Simulation summary

According to ωB97M-V/SMD//B3LYP-D4, aqueous Ta-O scission with HF2⁻ as the etching species (TaO(OH)2-OTaO(OH)2 cluster for Ta2O5) (no further explicit waters, etchant at 1 mol/L, a path on which the metal first binds the new group) (remark: this method missed its lab check; rough, as its top isn't a saddle; the metal has fewer neighbors than in many solids, so may react far more easily than its film; the metal may hold too few waters; with so few waters the barrier may be far off; ωB97M-V's barriers on metals are below measured ones; forms with a further bridge, which can be much lower, were left out) has a gas-phase electronic part of the Gibbs energy barrier at 25 °C of 39.5 kJ/mol, a continuum solvation part of the Gibbs energy barrier at 25 °C of 19.1 kJ/mol, a zero-point part of the Gibbs energy barrier at 25 °C of -5.8 kJ/mol, a thermal enthalpy part of the Gibbs energy barrier at 25 °C of -1.1 kJ/mol and an entropic (-TΔS) part of the Gibbs energy barrier at 25 °C of 0.1 kJ/mol.

At the RPBE//r²SCAN+rVV10 level, the reaction Zn(dmae)* + Hdmae(g) → Zn(dmae)2* + H* (on O) (dmae = 2-dimethylaminoethoxide) at a top Zn atom (originally bonded to 3 O) on ZnO(10-10) (wurtzite, P6_3mc, bare surface) (periodic surface cell, 1.34 nm² in area) (remark: not checked against measurements; crowded by its periodic images) shows a reaction energy of the ligand's uptake of -0.60 eV.

According to r²SCAN on HSE06 geometries, Sc at the Hf position next to W at the Hf position in monoclinic HfO2 (P21/c) (charge 0, spin 1/2, about C1 symmetry, nucleus: W with 7 O at 1.90 to 2.22 Å, part of the defect and with the most spin) (remark: transition-metal guests' couplings missed their lab check; the orbital term is left out, and may be large; the isotropic part lacks core polarization; in a test radical the isotropic part was over 25% off the all-electron value) has an axial ¹⁸³W hyperfine coupling b (A∥ = a + 2b) of 30.9 MHz.

According to HSE06, Ni at the Al position in AlAs (energetically preferred configuration in each charge state) (remark: not checked against measurements) has an isotropic principal value of the elastic dipole (positive if it expands the crystal) (charge 0) of -2.4 eV.

According to LAK on r²SCAN geometries, an O atom (bonded to 1 In and 2 Ga; 3.23 Å from the defect) at an O vacancy (charge 0; the missing O was bonded to 2 In and 2 Zn; nearest metals In at 1.8 Å, In at 1.9 Å, Zn at 2.0 Å, Zn at 2.6 Å and Ga at 3.7 Å) in amorphous indium gallium zinc oxide with an atomic ratio of In:Ga:Zn = 5:1:6 (remark: such values missed their lab check; a learned potential made the glass) has a quadrupole coupling C_Q of ¹⁷O of 3.74 MHz.

According to r²SCAN ΔSCF on r²SCAN+rVV10 geometries, a surface Si atom (bonded to 3 Si, and to Cl of the adsorbate; 1.6 Å below the adsorbate-free surface's top heavy atom) beside reacted BCl3 (split into BCl2F (with F from the slab, with no bond to the surface) and Cl (on Si)) on Si(111) surface with each outermost Si atom capped by one F atom (adsorbate coverage of 0.87 per nm²) (remark: its lab check passed, but had no case like this; an idealized termination; other products may be lower) has a core-level Si 2p3/2 binding energy (from the vacuum level of the adsorbate-free surface, calibrated to one measured line) of 106.69 eV, a core-level Si 2p3/2 binding-energy shift (relative to the substrate's own line) of 0.71 eV, an initial-state part of the Si 2p3/2 shift (relative to the substrate's own line) of 0.44 eV and a final-state (screening) part of the Si 2p3/2 shift (relative to the substrate's own line) of 0.27 eV.

At the HSE06-D3(BJ)//r²SCAN+rVV10 level, the reaction SiH3Cl(g) → SiH2Cl* + H* (dissociative adsorption; SiH2Cl goes to the Ge rest atom and H to the Ge adatom) at an adatom and the nearest rest atom (bare Ge and bare Ge) on clean Ge(111) 2×2 surface with Ge adatoms (slab model with a 1.66 nm² lateral cell) (remark: r2SCAN+rVV10 missed its lab check on barriers) shows an activation barrier (from the adsorbed state) of 0.69 eV, a transition-state energy (relative to the separated reactants) of 0.22 eV, a reverse barrier of 0.54 eV and an overall barrier (largest rise from any state to a later one) of 0.69 eV.

At the PBEsol on HSE06 geometries level, F on O's site next to La on Hf's site in HfZrO4 (Pc) (polar orthorhombic phase, Hf and Zr in alternate (001) planes, charge -1, spin 1/2, on the O site with 1 Hf and 2 Zr at a mean 2.11 Å, about C1 symmetry, nucleus: F with 2 Zr at 2.16 to 2.19 Å and 1 La at 2.44 Å, part of the defect, 2.16 Å from the atom with the most spin) shows a net spin on the atom (in its Voronoi cell) of 0.012 electrons.

At the r2SCAN level, an O atom (bonded to 2 Ga and 1 Zn; 3.70 Å from the defect) at interstitial H (charge +1; as a hydroxyl; nearest metals Ga at 2.4 Å, Ga at 2.4 Å, Ga at 2.6 Å, Zn at 2.7 Å and Zn at 3.1 Å) in amorphous Ga-Zn oxide (Ga:Zn = 5:1) (remark: such values missed their lab check; a learned potential made the glass) shows a quadrupole coupling C_Q of ¹⁷O of 3.67 MHz and a field-gradient asymmetry η of 0.69.

According to PBEsol ΔSCF on r²SCAN geometries, an O atom (bonded to 2 Hf at 1.90 to 1.97 Å with an angle of 132°; 2.3 Å from the defect's centre; 2.3 Å into the amorphous HfO2 from the electrode's outer plane) at a Ti vacancy (in the electrode's outer plane) in a stack of metal-insulator-metal stack (amorphous HfO2, TiN(001) electrodes) (remark: atoms' shifts narrowly missed their lab check; one small model of the interface; the stack has a lower, rebuilt form; the oxide's binding energies are probably too high) has a core-level O 1s binding energy (from the Fermi level, calibrated to one measured line) of 530.08 eV.

At the r²SCAN ΔSCF on r²SCAN+rVV10 geometries level, a Ta atom (in C8H24N4Ta; bonded to 4 N, and to W of the surface) of the adsorbed product of the step Ta(NMe2)5 → Ta(NMe2)4* + NMe2* on clean W(110) (adsorbate coverage of 0.88 per nm²) (remark: its lab check passed, but had no case like this; its calibration, in a metal, may not carry over; the product may have lower forms; less sure for a transition metal in a compound) shows a core-level Ta 4f7/2 binding energy (from the Fermi level, calibrated to one measured line) of 23.90 eV.

According to rev-vdW-DF2 on r²SCAN+rVV10 geometries, the reaction In-O + H2S → In-SH + H-O of one molecule with one In-O bond in amorphous InGaZnO4 (at one 2.12 Å bond picked as typical, with the attacked In bonded to 5 O, and the leaving O to 4 In at angles of 90°, 99° and 117° to the bond) (remark: the same calculation in r2SCAN+rVV10 missed its lab check on reaction energies; a learned potential made the glass; other bonds change too; the search is unsure in glasses with a metal; the attacked bond doesn't fully break) has a reaction energy (from the free gas and the empty glass, negative if favourable) of 2.70 eV.

At the HSE06 on r²SCAN geometries level, a Zn atom (bonded to 3 O; to 4 O without the defect; 2.36 Å from the defect) at an O vacancy (charge 0; the missing O was bonded to 3 Ga and 1 Zn; nearest metals Ga at 1.6 Å, Ga at 1.7 Å, Ga at 2.1 Å, Zn at 2.4 Å and Ga at 3.1 Å) in amorphous GaZnO_x (Ga/Zn = 1/2) (remark: such values missed their lab check; a learned potential made the glass) shows a quadrupole coupling C_Q of ⁶⁷Zn of 48.9 MHz.

According to r²SCAN+rVV10, a gain peak (mostly the antisymmetric N-C stretch of CH3 bonded to N; the lower in wavenumber of 2 such) in the infrared difference spectrum (after less before, reacting groups only, field normal to the surface, 20 cm-1 line width) of the step O-H* + HfCp(NMe2)3 → O-Hf(NMe2)3* + CpH on α-cristobalite SiO2(101) surface with 4.9 single silanol groups per nm² (computational cell 1.6 nm² in area) (remark: such values missed their lab check in r2SCAN+rVV10; the product may have lower forms) has a harmonic wavenumber of 1123 cm-1.

According to PW6B95-D3(BJ)//ωB97X-D3(BJ), the ligand swap between SiH[N(CH3)2]3 and SiH2Cl2 in the gas phase, forming SiHCl[N(CH3)2]2 + SiH2ClN(CH3)2 (remark: not checked against measurements; part of the path wasn't followed, so the barrier may be higher) has an activation enthalpy at 298 K (from separated reactants, singlet path) of 33.4 kJ/mol.

At the r²SCAN with semicore states level, a Ga atom (bonded to 4 O at 1.85 to 1.87 Å) in amorphous In-Ga-Zn oxide (In:Ga:Zn = 2:3:1) (defect-free, quenched sample 4) (remark: such values missed their lab check; a learned potential made the glass; the sign means little, as η is near 1) shows a quadrupole coupling C_Q of ⁷¹Ga of 13.1 MHz.

At the PBEsol ΔSCF on r²SCAN+rVV10 geometries level, a surface Ti atom (bonded to 5 N, and to N of the adsorbate; level with the adsorbate-free surface's top heavy atom; one of 2 alike) beside the adsorbed product of the step SiH(NMe2)3 → SiH(NMe2)2* + NMe2* on pristine TiN (100) facet (adsorbate coverage of 0.86 per nm²) (remark: its lab check passed, but had no case like this; the program warned about the relaxation's electronic state; its calibration, in a metal, may not carry over; the product may have lower forms) shows a core-level Ti 2p3/2 binding energy (from the Fermi level, calibrated to one measured line) of 454.95 eV.

According to r2SCAN, a regular Si-Si bond with added N near the interface of SiO2 on Si0.75Ge0.25(001) strained to Si (z = 1.6 Å into Si0.75Ge0.25, with z = 0 at interface 1) (remark: one site in one model; one charge is only metastable; the defect moves or rebonds away from this site; its rebonding leaves an atom further out short of a bond; the same calculation in HSE06 missed its lab check) has a transition level above valence band of Si0.75Ge0.25 (+1/0) of 0.63 eV.

According to binary-encounter-Bethe (BEB) theory on G0W0 levels//ωB97X-D3(BJ), gaseous IrCp(py) (name: (cyclopentadienyl)(pyridine)iridium) (remark: not checked against measurements) has a total electron-impact ionization cross section at 50 eV of 32.5 Å², a total electron-impact ionization cross section at 70 eV of 34.0 Å², a total electron-impact ionization cross section at 100 eV of 32.8 Å², a total electron-impact ionization cross section at 200 eV of 25.9 Å², a total electron-impact ionization cross section at 500 eV of 15.2 Å² and a total electron-impact ionization cross section at 1000 eV of 9.17 Å².

At the r2SCAN level, an O atom (bonded to 4 In; 3.26 Å from the defect) at interstitial H (charge -1; as H on metal; nearest metals In at 1.8 Å, In at 2.1 Å, In at 3.1 Å, Ga at 3.3 Å and Ga at 3.3 Å) in amorphous InGaO_x (In/Ga = 1/1) (remark: not checked against measurements; a learned potential made the glass; usually not the lowest form at this charge; includes a lasting rearrangement of the glass; without the cell's charged background, about 0.2 eV higher per unit of positive charge; with the core hole its sign may differ) shows an initial-state O 1s binding-energy shift (relative to its element's mean in the defect-free film) of 0.13 eV and an initial-state O 1s binding-energy shift (relative to the same atom without the defect) of -0.03 eV.

At the r²SCAN with a full core hole level, an O atom (neighbours In at 2.05 Å (which has 4 O), In at 2.06 Å (5 O), In at 2.15 Å (6 O); 3.3 Å from the defect) at an O vacancy (charge +2; the missing O was bonded to 4 In; nearest metals In at 2.3 Å, In at 2.5 Å, In at 2.7 Å, In at 2.8 Å and Zn at 3.1 Å) in amorphous In-Zn oxide (In:Zn = 1:1) (1 eV broadening, energy scale calibrated to ZnO's measured peak) (remark: not checked against measurements; a learned potential made the glass; includes a lasting rearrangement of the glass) shows a peak cross-section of the O K-edge absorption (1st of 4 peaks) of 0.89 Mb, a peak cross-section of the O K-edge absorption (2nd of 4 peaks) of 0.67 Mb, a peak cross-section of the O K-edge absorption (3rd of 4 peaks) of 0.71 Mb and a peak cross-section of the O K-edge absorption (4th of 4 peaks) of 0.36 Mb.

At the r²SCAN + harmonic transition-state theory level, interstitial B diffusion in ZrC (Fm-3m) (remark: not checked against measurements; most of the impurity would be trapped at vacancies, so a measured diffusivity would be lower) shows a log10 of the diffusivity in m²/s (100 °C) of -12.2, a log10 of the diffusivity in m²/s (400 °C) of -9.8, a log10 of the diffusivity in m²/s (800 °C) of -8.7, an activation energy of diffusion (Arrhenius slope at 400 °C) of 0.39 eV and a log10 of the diffusion prefactor D0 in m²/s (400 °C) of -6.9.

At the r²SCAN on HSE06 geometries level, N at the O position next to Ti at the Hf position in hafnon (HfSiO4) (charge 0, spin 1/2, about Cs symmetry, nucleus: Si with 3 O at 1.62 to 1.63 Å and 1 N at 1.73 Å, 1.73 Å from the atom with the most spin) (remark: the isotropic part lacks core polarization) shows an isotropic ²⁹Si hyperfine coupling a of 34.1 MHz and an axial ²⁹Si hyperfine coupling b (A∥ = a + 2b) of 1.04 MHz.

According to harmonic transition-state theory on optB88-vdW//rev-vdW-DF2, SiHI2* dissociation into SiI2* and H* on Si-terminated Mo3Si(110) with 5.9 preadsorbed O atoms per nm² (slab area 1.35 × 10⁻¹⁴ cm² per cell) (remark: the same calculation in rev-vdW-DF2 missed its lab check on clean surfaces' barriers; the layer rearranges into a higher form than its reference, and a lower one may exist; an adsorbed state may be short-lived) has a log10 of the backward rate constant in s⁻¹ (300 °C, per site at unit coverages) of 9.0.